| crystal | functional | remark | result |
|---|---|---|---|
| isolated Sn adatom on Zr(0001) | transition-state theory on RPBE with PBEsol's prefactor | the same calculation in r2SCAN+rVV10 missed its lab check on barriers; the program warned about an electronic state; the slab's magnetism may be an artefact | jump rate per path along the easiest diffusion direction at 25 °C 2.8e+10 s⁻¹; jump rate per path along the easiest diffusion direction at 100 °C 6.2e+10 s⁻¹ |
| lone Fe adatom on the dehydroxylated, siloxane-reconstructed α-quartz SiO₂(0001) surface | transition-state theory on PBEsol | the same calculation in r2SCAN+rVV10 missed its lab check on barriers; the prefactor is assumed, and may be tenfold off; only a scale, as the barrier is under 3 kT | jump rate per path along the easiest diffusion direction at 250 °C 9.3e+11 s⁻¹; jump rate per path along the easiest diffusion direction at 400 °C 2.1e+12 s⁻¹ |
| single Ge atom adsorbed on monolayer 1T-PtSe₂ | transition-state theory on rev-vdW-DF2 with r2SCAN+rVV10's prefactor | the same calculation in r2SCAN+rVV10 missed its lab check on barriers | jump rate per path along the easiest diffusion direction at 25 °C 23 s⁻¹; jump rate per path along the easiest diffusion direction at 100 °C 4400 s⁻¹; jump rate per path along the easiest diffusion direction at 250 °C 1.8e+06 s⁻¹; jump rate per path along the easiest diffusion direction at 400 °C 5e+07 s⁻¹ |
| single Mg adatom on uncoated GaAs(110) | transition-state theory on rev-vdW-DF2 with r2SCAN+rVV10's prefactor | the same calculation in r2SCAN+rVV10 missed its lab check on barriers; the prefactor is assumed, and may be tenfold off | jump rate per path along the easiest diffusion direction at 25 °C 16 s⁻¹; jump rate per path along the easiest diffusion direction at 100 °C 3200 s⁻¹; jump rate per path along the easiest diffusion direction at 250 °C 1.4e+06 s⁻¹; jump rate per path along the easiest diffusion direction at 400 °C 4.1e+07 s⁻¹ |
| isolated Bi adatom on Au(100) | transition-state theory on RPBE with r2SCAN+rVV10's prefactor | the same calculation in r2SCAN+rVV10 missed its lab check on barriers | jump rate per path along the easiest diffusion direction at 25 °C 0.27 s⁻¹; jump rate per path along the easiest diffusion direction at 100 °C 100 s⁻¹; jump rate per path along the easiest diffusion direction at 250 °C 85000 s⁻¹; jump rate per path along the easiest diffusion direction at 400 °C 3.6e+06 s⁻¹ |
| single Zr adatom supported on a MoSe₂ monolayer sheet | transition-state theory on HSE06//r2SCAN+rVV10 with r2SCAN+rVV10's prefactor | the same calculation in r2SCAN+rVV10 missed its lab check on barriers; the adatom is metastable, as it's lower once it enters or rearranges the surface | jump rate per path along the easiest diffusion direction at 25 °C 1600 s⁻¹; jump rate per path along the easiest diffusion direction at 100 °C 150000 s⁻¹; jump rate per path along the easiest diffusion direction at 250 °C 2.6e+07 s⁻¹; jump rate per path along the easiest diffusion direction at 400 °C 4.4e+08 s⁻¹ |
| single Co adatom on Cu(100) with Pb in a quarter of its top layer | transition-state theory on PBEsol with r2SCAN+rVV10's prefactor | not checked against measurements; the adatom is metastable, as it's lower once it enters or rearranges the surface; the added element's arrangement is assumed | jump rate per path along the easiest diffusion direction at 25 °C 440 s⁻¹; jump rate per path along the easiest diffusion direction at 100 °C 44000 s⁻¹; jump rate per path along the easiest diffusion direction at 250 °C 8.2e+06 s⁻¹; jump rate per path along the easiest diffusion direction at 400 °C 1.5e+08 s⁻¹ |
| single F adatom on uncoated InP(110) | transition-state theory on HSE06//r2SCAN+rVV10 with r2SCAN+rVV10's prefactor | the same calculation in r2SCAN+rVV10 missed its lab check on barriers; the prefactor is assumed, and may be tenfold off | jump rate per path along the easiest diffusion direction at 25 °C 780 s⁻¹; jump rate per path along the easiest diffusion direction at 100 °C 66000 s⁻¹; jump rate per path along the easiest diffusion direction at 250 °C 1e+07 s⁻¹; jump rate per path along the easiest diffusion direction at 400 °C 1.7e+08 s⁻¹ |
| a single Sb adatom on Ir(111) | transition-state theory on RPBE with r2SCAN+rVV10's prefactor | the same calculation in r2SCAN+rVV10 missed its lab check on barriers | jump rate per path along the easiest diffusion direction at 25 °C 3.2e+07 s⁻¹; jump rate per path along the easiest diffusion direction at 100 °C 3e+08 s⁻¹; jump rate per path along the easiest diffusion direction at 250 °C 3.8e+09 s⁻¹; jump rate per path along the easiest diffusion direction at 400 °C 1.6e+10 s⁻¹ |
| isolated Al adatom on V(110) | transition-state theory on PBEsol | the same calculation in r2SCAN+rVV10 missed its lab check on barriers; only a scale, as the barrier is under 3 kT | jump rate per path along the easiest diffusion direction at 25 °C 2.1e+11 s⁻¹; jump rate per path along the easiest diffusion direction at 100 °C 3.5e+11 s⁻¹; jump rate per path along the easiest diffusion direction at 250 °C 6.3e+11 s⁻¹; jump rate per path along the easiest diffusion direction at 400 °C 8.8e+11 s⁻¹ |
| a single P adatom on Ru(10-10) | transition-state theory on RPBE with PBEsol's prefactor | the same calculation in r2SCAN+rVV10 missed its lab check on barriers; the slab's magnetism may be an artefact | jump rate per path along the easiest diffusion direction at 25 °C 130 s⁻¹; jump rate per path along the easiest diffusion direction at 100 °C 17000 s⁻¹; jump rate per path along the easiest diffusion direction at 250 °C 4.6e+06 s⁻¹; jump rate per path along the easiest diffusion direction at 400 °C 1e+08 s⁻¹ |
| a single Fe adatom on Ag(100) | transition-state theory on RPBE with r2SCAN+rVV10's prefactor | the same calculation in r2SCAN+rVV10 missed its lab check on barriers | jump rate per path along the easiest diffusion direction at 25 °C 670 s⁻¹; jump rate per path along the easiest diffusion direction at 100 °C 62000 s⁻¹; jump rate per path along the easiest diffusion direction at 250 °C 1.1e+07 s⁻¹; jump rate per path along the easiest diffusion direction at 400 °C 1.9e+08 s⁻¹ |
| single Pb atom adsorbed on monolayer 1T-ZrS₂ | transition-state theory on r2SCAN+rVV10 | this method missed its lab check on barriers; may depend on the cell and k-mesh | jump rate per path along the easiest diffusion direction at 25 °C 240000 s⁻¹; jump rate per path along the easiest diffusion direction at 100 °C 5.7e+06 s⁻¹; jump rate per path along the easiest diffusion direction at 250 °C 2.1e+08 s⁻¹; jump rate per path along the easiest diffusion direction at 400 °C 1.6e+09 s⁻¹ |
| isolated Al adatom on Pd(100) | transition-state theory on PBEsol | the same calculation in r2SCAN+rVV10 missed its lab check on barriers | jump rate per path along the easiest diffusion direction at 25 °C 2.2e-08 s⁻¹; jump rate per path along the easiest diffusion direction at 100 °C 0.00030 s⁻¹; jump rate per path along the easiest diffusion direction at 250 °C 15 s⁻¹; jump rate per path along the easiest diffusion direction at 400 °C 6300 s⁻¹ |
| a single Zn adatom on monolayer 1T-HfS2 | transition-state theory on rev-vdW-DF2 | the same calculation in r2SCAN+rVV10 missed its lab check on barriers; the prefactor is assumed, and may be tenfold off; only a scale, as the barrier is under 3 kT | jump rate per path along the easiest diffusion direction at 25 °C 2e+12 s⁻¹; jump rate per path along the easiest diffusion direction at 100 °C 3.2e+12 s⁻¹; jump rate per path along the easiest diffusion direction at 250 °C 5.7e+12 s⁻¹; jump rate per path along the easiest diffusion direction at 400 °C 8.5e+12 s⁻¹ |
| a single V adatom on Mo(110) | transition-state theory on RPBE with r2SCAN+rVV10's prefactor | the same calculation in r2SCAN+rVV10 missed its lab check on barriers; functionals disagree on its spin | jump rate per path along the easiest diffusion direction at 25 °C 590000 s⁻¹; jump rate per path along the easiest diffusion direction at 100 °C 1.3e+07 s⁻¹; jump rate per path along the easiest diffusion direction at 250 °C 4.7e+08 s⁻¹; jump rate per path along the easiest diffusion direction at 400 °C 3.3e+09 s⁻¹ |